First-principles data

| Crystal | Symmetry | System | Theory | Remark | Result |
|---|---|---|---|---|---|
| NbP | I41md | - | revPBE | - | formation enthalpy -1.01 eV/atom |
| InN₂Sc | No. 166 | - | LDA | - | calculated direct band gap 2.292 eV |
| calcium chloride | No. 136 | under an applied pressure of 1.5 GPa | r2SCAN | - | effective mass of electrons 0.87 mₑ |
| Cd₂SSe | No. 156 | under biaxial strain of -2.4% in the (0001) plane | PBE | - | length of lattice vector a 4.188 Å; c lattice constant 7.150 Å; density 5.136 g/cm^3; mean distance to the closest neighbouring atom 2.580 Å; shortest bond length from Cd to its first coordination sphere 2.558 Å; distance from Cd to its farthest first-shell neighbor 2.676 Å |
| PdPtS₄ | No. 14 | - | LDA | doubtful: it includes the strain energy of another functional's geometry | formation enthalpy -0.42 eV/atom |
| calcium orthogermanate | No. 55 | - | SCAN | - | effective mass of electrons 0.40 mₑ |
| Sr2NbZrO6 | P4/mmm | - | PBE+U | without LO-TO splitting | top zone-centre optical mode 688 cm-1 |
| BaPb₃ | No. 221 | - | r2SCAN | without LO-TO splitting | top zone-centre optical mode 111 cm-1 |